Calculated properties

formula	system	method	remark	Ga 1s binding energy shift without final-state effects, relative to the Ga average in the defect-free film [eV]	ΔEB(Ga 1s, initial state) with respect to the same site in the defect-free cell [eV]
amorphous InGaZnO4 of low density (5.53 g/cm³)	Ga atom (bonded to 4 O; 3.25 Å from the defect) at interstitial H (charge -1; as H on metal; nearest metals In at 1.8 Å, In at 2.3 Å, Ga at 3.2 Å, Zn at 3.5 Å and Ga at 3.5 Å)	DFT (r2SCAN)	not checked against measurements; a learned potential made the glass; usually not the lowest form at this charge; without the cell's charged background, about 0.2 eV higher per unit of positive charge; with the core hole its sign may differ	-0.28	-0.13